Calculated properties

Calculations on Ti2NO (space group R-3m) (on the lattice of Zr2NO) with GGA-PBEsol yield a density of states within about 0.2 eV of the Fermi level of 0.531 states/eV per atom and a mean Fermi velocity of 3.552 10⁵ m/s.
With LDA, we obtain for Pb6S5Se (space group P-3m1, no. 164) (remark: doubtful) an electron effective mass of 0.13 m_e.
Calculations on V2AlO4 (space group Fd-3m, no. 227) (shear strain of +4.5% between the [110] and [001] directions) with LDA yield a density of states within about 0.4 eV of the Fermi level of 0.602 states/eV per atom, an energy relative to the unstrained cell of 4.582 meV/atom and a shear stress of 3.465 GPa.
Calculations on AlBN2 (space group Pmc21, no. 26) with LDA yield a calculated band gap of 3.97 eV.
With MACE-MPA-0 (machine-learned potential), we obtain for CdSnO3 (space group R32) (remark: without LO-TO splitting) a highest zone-center phonon of 600 cm-1.
Calculations on a 2D slab of ordered W0.5Mo0.5Se2 with r²SCAN yield a hole mass (harmonic mean over directions) of 0.501 m_e.
Calculations on Ba7CaPb8O24 (space group Pm-3m, no. 221) with LDA (remark: doubtful: it includes the strain energy of another functional's geometry) yield a formation energy of -2.06 eV/atom.
Calculations on CaSc2Ge2 (space group P4mm) with PET-OMAD-S (machine-learned potential) yield a lowest optical phonon at the zone centre (negative if imaginary) of 70.47 cm⁻¹.